Simulation summary

According to HSE06, MgBe2Cl6 in Pna21, orthorhombic has a net spin moment of 0.00 μ_B/atom.